First-principles data

Within HSE06, the (0001) facet of α-rhodium(III) oxide (film thickness 7.0 Å) is found to have an electron affinity χ of 4.2 eV.